Simulation summary

GGA-PBEsol run on Co4Fe3Ni (P-6m2) finished: calculated density = 9.013 g/cm³, mean distance to the closest neighbouring atom = 2.458 angstrom, unit-cell parameter a = 4.930 angstrom, unit cell dimension c = 4.043 angstrom, average bond length from Ni to its 12 closest atoms = 2.468 angstrom, average bond length from Fe to its 12 closest atoms = 2.469 angstrom
WC run on NiAg2CuO4 (P2/m) finished: electronic density of states near the Fermi level (within about 0.4 eV) = 0.660 states/eV per atom, spin polarisation in the vicinity of the Fermi level = 11.33 %, largest local magnetic moment (spin contribution) = 0.291 μ_B
r²SCAN run on hP12-WB2 (P63/mmc), Te substituting for B (site 2 of 3), 1 in 32 finished: unit-cell parameter a = 3.005 angstrom, unit cell dimension c = 15.01 angstrom, avg. dopant–NN distance (3 neighbors) = 2.292 angstrom, relative change in volume per atom = 6.559 %
GGA-PBEsol run on Mn2Hg5(100) surface (P4/mbm), 14.6 Å thick film finished: magnetic moment = 1.08 μB per atom
GGA-PBEsol run on Cu4ZnCdPb2Te8 (Amm2) finished: electronic density of states near the Fermi level (within about 0.4 eV) = 0.384 states/eV per atom, Cu2CdPbTe4–Cu2ZnPbTe4 mixing energy (I-42m endmembers as reference) = 0.990 meV per atom
MACE-MPA-0 (machine-learned potential) run on TiRhCo2 (P4/mmm), Rh-site Fe, 1 out of 8 (remark: doubtful: it relaxed to a cell whose proportions differ from the given one's by over 8%) finished: ΔE_sub = 0.64 eV
N12 run on Mn3Fe6Co2Ni4 (P-1) (remark: doubtful) finished: magnetic moment = 0.69 μB per atom
r²SCAN run on CaYPt2 (Fm-3m), Au substituting for Pt, 1 in 16 (remark: doubtful) finished: ΔE_sub = 0.60 eV
GGA-PBEsol run on FeCo2PdNi4 (P-4m2), Ni-site Au (next to 4 Co, 4 Ni and 4 Pd), 1 out of 16 finished: electronic density of states near the Fermi level (within about 0.4 eV) = 1.125 states/eV per atom, spin polarisation in the vicinity of the Fermi level = -56.70 %, net spin magnetisation per cell = 34.66 μ_B, largest local magnetic moment (spin contribution) = 2.707 μ_B
r2SCAN-L run on Zr2Mn3Ge4 (Fmmm) finished: magnetic moment = 0.59 μB per atom
r2SCAN+rVV10 run on Mg3Pd4Al2(10-10) surface (P-3m1), 11.3 Å thick film finished: electronic density of states near the Fermi level (within about 0.2 eV) = 0.343 states/eV per atom
HSE run on GeSbTe3, Sb-site Se in a sheet, 1 out of 8 (remark: doubtful: it includes the strain energy of another functional's geometry) finished: ΔE_sub = 1.06 eV
r2SCAN+rVV10 run on Pt2Al (Pnma), Pt-site Sn (site 1 of 2), 1 out of 16 (remark: doubtful: it includes the strain energy of another functional's geometry) finished: ΔE_sub = 1.23 eV
HSE run on Sc7Ge2Te2(010) surface (Imm2), 6.9 Å thick film finished: calculated E_gap = 0.00 eV
HISS run on Y4CoAg(001) surface (C2/c), 11.6 Å thick film finished: calculated E_gap = 0.00 eV
r²SCAN run on MgSn5 (P-62m) finished: average volume per atom = 25.9 A^3/atom